Calculated properties

HSE06 ΔSCF on r2SCAN+rVV10 geometries run on fluorinated monoclinic HfO2(-111), with 18.3 F per nm², S atom (bonded to H and C, and to Hf of the surface) of intact adsorbed MeSH, coverage 0.76 per nm² (remark: its lab check passed, but had no case like this; the surface is metastable, as it has a lower form; a bond of the surface opens) finished: EB(S 2p3/2) (adsorbate-free surface E_vac = 0, calibrated to one experimental line) = 170.10 eV